Simulation summary

* non-crystalline InGaZnO4 formed by cooling at 3 kelvin per picosecond, O atom (bonded to 3 In and 1 Ga at 1.87 to 2.43 Å), no defects, quench #2: r2SCAN with semicore states (remark: such values missed their lab check; a learned potential made the glass) quadrupole coupling C_Q of ¹⁷O -2.64 MHz